crystal & space group & system & theory & remark & result \\
\hline
AuAg2Sn & I-4m2, tetragonal & - & hybrid DFT (HSE06) & doubtful: it includes the strain energy of another functional's geometry & formation energy -0.05 eV/atom \\
pyrochlore Y2V2O7 & - & Hf_V defect, on 1 of 8 sublattice sites & r2SCAN+rVV10 & - & substitution energy -3.07 eV \\